Calculated properties

| compound | space group | case | theory | remark | result |
|---|---|---|---|---|---|
| SrZn3 | Pmmn | (100) surface, 6.4 Å film | PET-OMAD-S (machine-learned potential) | - | surface energy 0.64 J/m² |
| tetragonal Ti$_2$Co$_2$Cu | No. 127 | - | r²SCAN+rVV10 | - | average volume per atom 12.8 Å^3/atom |
| trigonal BaFeO$_6$I | No. 149 | neutral native barium interstitial (Ba$_{i}$), 27 atoms/cell | r2SCAN meta-GGA | not the ground state | greatest distance moved by any host atom 0.469 Å |
| Sr2Cu2CoO2S2 | I4/mmm | (100) surface, 7.6 Å film | DFT (PBEsol) | - | surface energy 0.91 J/m² |